tetragonal CeZnSbO (P4/nmm) / r2SCAN / free-carrier plasma frequency 0.29 eV / RMS Fermi velocity 1.73 ×10⁵ m/s / lowest plasma frequency ω$_p$ 0.10 eV / maximum plasma energy ħω_p 0.34 eV / transport spin polarisation 49 %
AgIn6Sn3 (P21/m) / r2SCAN / free-carrier plasma frequency 5.18 eV / RMS Fermi velocity 8.22 ×10⁵ m/s / ρλ 16.4 ×10⁻¹⁶ Ω m² / lowest plasma frequency ω$_p$ 4.73 eV / maximum plasma energy ħω_p 5.77 eV / resistivity scaling figure of merit ρλ for the best axis 13.8 ×10⁻¹⁶ Ω m²